An N atom (in C8H24N4Ta; bonded to 2 C and Ta, and to Ge of the surface) of the adsorbed product of the step Ta(NMe2)5 → Ta(NMe2)4* + NMe2* on clean Ge(100)-p(2×2) with buckled dimers (coverage 0.78 × 10¹⁴ cm⁻²) was studied in r2SCAN ΔSCF on r2SCAN+rVV10 geometries (remark: its lab check passed, but had no case like this; the product may have lower forms), where its N 1s BE (vs. E_vac of the adsorbate-free surface, one-point calibration to experiment) equals 404.32 eV.

Within PBEsol ΔSCF on r2SCAN+rVV10 geometries, an N atom (bonded to H, C and Si, and to Si of the surface; donating an H bond to N; N-C 1.51 Å, N-Si 2.17 Å, N-surface Si 1.74 Å) of intact adsorbed SiH2(NHtBu)2 on bare (0001) β-Si₃N₄ (coverage 0.67 × 10¹⁴ cm⁻²) (remark: its lab check passed, but had no case like this; the surface is metastable, as it has a lower form; partly dissociated, with a bond stretched by over 18%; at best metastable, as a reacted form is lower) is found to have a N 1s BE (vs. E_vac of the adsorbate-free surface, one-point calibration to experiment) of 403.97 eV and a XPS chemical shift of N 1s from the substrate component of 1.16 eV.

Within PBEsol ΔSCF on r2SCAN+rVV10 geometries, an N atom (bonded to 2 C and Ta) of intact adsorbed Ta(NtBu)(NEt2)3 on clean NiSi(010) surface (indexed in Pnma with b as the shortest axis) (coverage 0.44 × 10¹⁴ cm⁻²) (remark: its lab check passed, but had no case like this; the thin slab distorts; the surface is metastable, as it has a lower form) is found to have a N 1s core-level binding energy (CLBE, Fermi-level reference, aligned to one measured peak) of 398.74 eV.

Within r2SCAN ΔSCF on r2SCAN+rVV10 geometries, an N atom (in C8H24MoN4; bonded to 2 C and Mo; one of 3 alike) of reacted Mo(NMe2)4 (inserted into a surface Si-O bond) on a-SiO₂ with F coverage of 4.1 nm⁻² (coverage 0.69 × 10¹⁴ cm⁻²) (remark: its lab check passed, but had no case like this; one small patch, and a learned potential made the glass; the surface is metastable, as it has a lower form; other products may be lower) is found to have a N 1s BE (vs. E_vac of the adsorbate-free surface, one-point calibration to experiment) of 403.13 eV.

Within PBEsol ΔSCF on r2SCAN+rVV10 geometries, an N atom (in C8H17Cu2N2; bonded to 2 C and Cu; one of 2 alike) of the adsorbed product of the step O-H* + [Cu(iPr-amd)]2 → O-Cu2(iPr-amd)* + HiPr-amd (iPr-amd = N,N'-diisopropylacetamidinato) on hydroxylated α-Al₂O₃(0001) surface with 15.3 bridging OH groups per nm² (coverage 0.73 × 10¹⁴ cm⁻²) (remark: its lab check passed, but had no case like this; the product may have lower forms) is found to have a N 1s BE (vs. E_vac of the adsorbate-free surface, one-point calibration to experiment) of 402.59 eV.

Within HSE06 ΔSCF on r2SCAN+rVV10 geometries, an N atom (in CH6AlN2; bonded to 2 H and N; accepting an H bond from N) of the adsorbed product of the step N-AlMe2* + N2H4 → N-AlMe(NHNH2)* + CH4 (earlier: AlMe3 monomer binds at N-H and loses Me as CH4) on AlN(10-10), with one NH2 on each top Al and one H on each top N (coverage 1.08 per nm²) (remark: its lab check passed, but had no case like this; the product may have lower forms) is found to have a N 1s BE (vs. E_vac of the adsorbate-free surface, one-point calibration to experiment) of 404.14 eV and a XPS chemical shift of N 1s from the substrate component of 3.20 eV.

Within r2SCAN ΔSCF on r2SCAN+rVV10 geometries, an N atom (bonded to 2 H and N, and to Hf of the surface; donating an H bond to F; one of 2 alike) of intact adsorbed N2H4 on fluorinated monoclinic HfO2(001), with 7.6 bridging F per nm² (coverage 0.95 per nm²) (remark: its lab check passed, but had no case like this; one of several forms of this termination; the surface is metastable, as it has a lower form) is found to have a N 1s BE (vs. E_vac of the adsorbate-free surface, one-point calibration to experiment) of 407.12 eV.

Within HSE06 ΔSCF on r2SCAN+rVV10 geometries, an N atom (in C6H16HfN2; bonded to 2 C and Hf, and to Zr of the surface) of the adsorbed product of the step O-H* + O-Hf(NEtMe)3* → (O)2Hf(NEtMe)2* + HNEtMe (earlier: Hf(NEtMe)4 binds at O-H and loses NEtMe as HNEtMe) on hydroxylated monoclinic ZrO2(001), with 7.5 bridging OH per nm² (coverage 0.93 per nm²) (remark: its lab check passed, but had no case like this; the product may have lower forms) is found to have a N 1s BE (vs. E_vac of the adsorbate-free surface, one-point calibration to experiment) of 402.80 eV.

An N atom (in C6H18N3Ti; bonded to 2 C and Ti; one of 2 alike) of the adsorbed product of the step Ti(NMe2)4 → Ti(NMe2)3* + NMe2* on clean Co(0001) (coverage 1.19 × 10¹⁴ cm⁻²) was studied in PBEsol ΔSCF on r2SCAN+rVV10 geometries (remark: its lab check passed, but had no case like this; the product may have lower forms; the hole is probably overscreened in this small cell), where its N 1s core-level binding energy (CLBE, Fermi-level reference, aligned to one measured peak) equals 398.00 eV.

Within HSE06 ΔSCF on r2SCAN+rVV10 geometries, an N atom (in C5H9N2, which has no bond to the surface; bonded to 3 C; one of 2 alike) of reacted 1,3-dimethylimidazol-2-ylidene (turned into C5H9N2 (with H from the slab, with no bond to the surface)) on hydroxylated anatase TiO2(001), with 4.7 terminal OH per nm² (coverage 0.78 per nm²) (remark: the real surface's full reconstruction is left out; other products may be lower) is found to have a N 1s BE (vs. E_vac of the adsorbate-free surface, one-point calibration to experiment) of 407.97 eV.

Within r2SCAN ΔSCF on r2SCAN+rVV10 geometries, a surface N atom (bonded to H and 3 Ta, and to Ta of the adsorbate; 0.1 Å above the adsorbate-free surface's top heavy atom; one of 2 alike) beside the adsorbed product of the step N-TaCl4* + H → N-TaCl3* + HCl (earlier: TaCl5 binds at N-H and loses Cl as HCl) on θ-TaN(0001), with a full layer of NH in the places of the next N (coverage 1.12 × 10¹⁴ cm⁻²) (remark: its lab check passed, but had no case like this; an idealized termination; the program warned about the relaxation's electronic state; the slab is probably too thin, so it may be 0.4 eV off; the product may have lower forms) is found to have a N 1s core-level binding energy (CLBE, Fermi-level reference, aligned to one measured peak) of 397.40 eV, a XPS chemical shift of N 1s from the substrate component of -0.50 eV, a N 1s initial-state shift vs. the substrate line of -0.82 eV and a final-state component of the N 1s CLS (referenced to the substrate line) of 0.32 eV.

A surface N atom (bonded to 3 H and Ga; donating an H bond to N, donating an H bond to O; 0.1 Å above the adsorbate-free surface's top heavy atom) beside reacted acetic acid (split into C2H3O2 (with no bond to the surface) and H (on N)) on (10-10) surface of GaN with one NH₂ group bound to each outermost gallium atom and one hydrogen atom to each outermost nitrogen atom (coverage 1.01 × 10¹⁴ cm⁻²) was studied in PBEsol ΔSCF on r2SCAN+rVV10 geometries (remark: its lab check passed, but had no case like this; other products may be lower), where its N 1s BE (vs. E_vac of the adsorbate-free surface, one-point calibration to experiment) equals 403.77 eV and its XPS chemical shift of N 1s from the substrate component equals 2.53 eV.